Calculations on the extrinsic stacking fault (ESF) on (0001) in hexagonal ruthenium (space group P6₃/mmc) with r2SCAN (remark: rough) yield a dilatation normal to the fault plane of 0.12 Å.